Simulation summary

| Crystal | Space group | Case | Theory | Remark | Result |
|---|---|---|---|---|---|
| H2 on the methylcyclopentadienyl-modified Ir(211) slab (initial MeCp surface density 2.2 per nm²) | - | lateral cell area: 1.82 nm² | rev-vdW-DF2 | this method missed its lab check on clean surfaces; it may split as it lands | adsorbate binding energy (negative = attractive) -0.12 eV |
| free-standing Hf0.5Zr0.5O2 slab (parent phase: polar orthorhombic Pca21, orientation: (001), cation layers: 6) | - | polar axis c, Hf and Zr in alternate planes, 1×2 cell, with 2 × (OH⁻ added on the positive face and H⁺ added on the negative face), doped with 1 Y for Hf and 1 interstitial H per 53 Å² cell, dopants in the outermost cation layer at the polarization's positive face | r2SCAN+rVV10 | this method missed its lab check; includes a lasting rearrangement of the host | E_seg(Y) relative to the slab's central layers (negative means segregation is preferred) -1.182 eV per Y |
| W5Si3 | I4/mcm | W5Si3-type crystal, [1-11] shear loading on (110), cell otherwise free to relax | r²SCAN | - | energy increase ΔE relative to the unsheared crystal at 1.4% shear strain 1.3 meV per atom; energy increase ΔE relative to the unsheared crystal at 3.5% shear strain 7.8 meV per atom; energy increase ΔE relative to the unsheared crystal at 7% shear strain 30.8 meV per atom; energy increase ΔE relative to the unsheared crystal at 10.5% shear strain 67.1 meV per atom; energy increase ΔE relative to the unsheared crystal at 14% shear strain 113.7 meV per atom; energy increase ΔE relative to the unsheared crystal at 17.5% shear strain 166.1 meV per atom |
| ordered In0.25Al0.75P | P-43m | germanium-for-phosphorus substitution (GeP), ordered alloy | r2SCAN with HSE06 band edges | such peaks were too low in GaN; this method missed its lab check on levels | emission peak energy for radiative electron capture in charge state 0 1.28 eV |
| La dopant on the Hf site at the 180° (010) domain wall in orthorhombic Pca2_1 HfO2 | - | tetragonal pattern not reversed, polar layers in register, biaxially strained -2% across the polar axis, charge -1, defect at (0, 0, 0) of the non-polar parent's unit cell, 52 Å² of wall per defect, wall moves with O kept in its cation tetrahedron | PBEsol on r2SCAN+rVV10 geometries | not checked against measurements; the wall slides freely from some places; uncorrected for its images' field, which can attract the wall | activation energy of the single wall step that crosses the defect, taken in the easier direction 0.005 eV; energy barrier for the DW to step through the point defect, hard direction of motion 0.700 eV; overall migration barrier of the domain wall past the defect in the easier direction 0.507 eV; overall migration barrier of the domain wall past the defect in the harder direction 0.867 eV |
| the reaction SiH2Cl2* → SiH2Cl* + Cl* on Ru/Si-terminated CsCl-type RuSi(110) precovered with 6.2 CO per nm² | - | 0.97 nm² cell | rev-vdW-DF2 | this method missed its lab check on clean surfaces' barriers; the surface itself rearranges | E_a,rev (from separately adsorbed products) 0.87 eV |
| gas-phase protolysis Pt(MeCp)(CH3)3 + PH3 → Pt(MeCp)(CH3)2(PH2) + CH4 | - | - | PBE0-D3(BJ)//ωB97X-D3(BJ) | the same calculation in ωB97M-V missed its lab check on transition metals' reaction enthalpies | H(products) − H(reactants) at 298 K -93.0 kJ/mol |
| aqueous [WO3(C6H5O3)(OH)]²⁻ | - | distorted octahedral, singlet, ligand bound by 1 carbonyl O and 1 phenolic O; ligand, in any protonation state: maltolate | ωB97M-V/SMD//B3LYP-D4 with no outer waters | - | Wiberg bond order between W and the ligand's phenolic O 0.34; Wiberg bond order between W and the ligand's carbonyl O 0.22; smallest Wiberg bond order between W and an oxo ligand 1.34; max WBI(W–O_oxo) 1.43; WBO(W–OH) 0.50 |